First-principles data

DFT-r2SCAN predicts that Bi$_{2}$SnO$_{5}$ (Pnma) has a formation energy of -1.4 eV per atom.